DFT results

| Compound | Symmetry | System | Theory | Result |
|---|---|---|---|---|
| AuInO | Cmme, no. 67 | at 9 GPa | r2SCAN meta-GGA | longest center-to-vertex distance in the In coordination polyhedron 2.251 angstrom; volumetric change -14.61 % |
| Al2InN3 | Cmc21, no. 36 | - | r2SCAN meta-GGA | longest center-to-vertex distance in the In coordination polyhedron 2.156 angstrom |